formula, space group, functional, net spin moment [μB per atom]
Cu2SeO6, "C2/m, No. 12", r²SCAN+rVV10, 0.11
Ta2Hf4C3N2, "R-3m, No. 166", r2SCAN, 0.00